{"formula": "monoclinic zirconium oxide", "sg": "No. 14", "case": "oxygen divacancy (v(O)–v(O)), charge -1, spin 1/2, on the O site with 4 Zr at a mean 2.21 Å and the O site with 4 Zr at a mean 2.21 Å, about Ci symmetry, nucleus: Zr with 7 O at 2.03 to 2.29 Å, 3.93 Å from the atom with the most spin, mean of 2 alike", "xc": "HSE06", "remark": "hardly checked against measurements for such a metal; much of the isotropic part may be the PAW potential's error; the isotropic part is numerically unsure by about 3 MHz; the orbital term is left out, and may be large; the isotropic part lacks core polarization", "principal ⁹¹Zr hyperfine value (smallest in size) [MHz]": -2.44, "principal ⁹¹Zr hyperfine value (middle in size) [MHz]": -2.63, "principal ⁹¹Zr hyperfine value (largest in size) [MHz]": -3.06}